ScPtCu (I4mm), (110) surface, 9.5 Å film | BEEF-vdW (remark: doubtful: it includes the strain energy of another functional's geometry) | surface energy: 1.2 J/m2